{"formula": "gaseous Sb(SiMe3)", "case": "name: (trimethylsilyl)antimony", "xc": "ωB97M-V//ωB97X-D3(BJ)", "contribution of antimony 5p atomic orbitals to the molecular orbital that loses an electron on vertical ionization [%]": 94, "root-mean-square radius of the orbital emptied on vertical ionisation [angstrom]": 1.8}
{"formula": "gaseous SbMe2(NCO)", "case": "name: (isocyanato)dimethylantimony", "xc": "ωB97M-V//ωB97X-D3(BJ)", "contribution of antimony 5p atomic orbitals to the molecular orbital that loses an electron on vertical ionization [%]": 45, "contribution of carbon 2p atomic orbitals to the molecular orbital that loses an electron on vertical ionization [%]": 16, "contribution of antimony 5s atomic orbitals to the molecular orbital that loses an electron on vertical ionization [%]": 15, "contribution of nitrogen 2p atomic orbitals to the molecular orbital that loses an electron on vertical ionization [%]": 12, "contribution of oxygen 2p atomic orbitals to the molecular orbital that loses an electron on vertical ionization [%]": 5, "contribution of hydrogen 1s atomic orbitals to the molecular orbital that loses an electron on vertical ionization [%]": 4}
{"formula": "gaseous SbCl2", "case": "name: antimony dichloride", "xc": "ωB97M-V//ωB97X-D3(BJ)", "contribution of antimony 5p atomic orbitals to the molecular orbital that loses an electron on vertical ionization [%]": 78, "contribution of chlorine 3p atomic orbitals to the molecular orbital that loses an electron on vertical ionization [%]": 19, "root-mean-square radius of the orbital emptied on vertical ionisation [angstrom]": 1.8}
{"formula": "gaseous Sb(NMe2)2", "case": "name: bis(dimethylamido)antimony", "xc": "ωB97M-V//ωB97X-D3(BJ)", "contribution of antimony 5p atomic orbitals to the molecular orbital that loses an electron on vertical ionization [%]": 72, "contribution of nitrogen 2p atomic orbitals to the molecular orbital that loses an electron on vertical ionization [%]": 20, "contribution of hydrogen 1s atomic orbitals to the molecular orbital that loses an electron on vertical ionization [%]": 4, "root-mean-square radius of the orbital emptied on vertical ionisation [angstrom]": 2.0}
{"formula": "gaseous Sb(vinyl)Cl2", "case": "name: dichloro(vinyl)antimony", "xc": "ωB97M-V//ωB97X-D3(BJ)", "contribution of antimony 5p atomic orbitals to the molecular orbital that loses an electron on vertical ionization [%]": 32, "contribution of chlorine 3p atomic orbitals to the molecular orbital that loses an electron on vertical ionization [%]": 30, "contribution of carbon 2p atomic orbitals to the molecular orbital that loses an electron on vertical ionization [%]": 16, "contribution of antimony 5s atomic orbitals to the molecular orbital that loses an electron on vertical ionization [%]": 14, "contribution of hydrogen 1s atomic orbitals to the molecular orbital that loses an electron on vertical ionization [%]": 5, "root-mean-square radius of the orbital emptied on vertical ionisation [angstrom]": 2.1}
{"formula": "gaseous SbO", "case": "name: antimony monoxide", "xc": "ωB97M-V//ωB97X-D3(BJ)", "contribution of antimony 5p atomic orbitals to the molecular orbital that loses an electron on vertical ionization [%]": 76, "contribution of oxygen 2p atomic orbitals to the molecular orbital that loses an electron on vertical ionization [%]": 21, "root-mean-square radius of the orbital emptied on vertical ionisation [angstrom]": 1.7}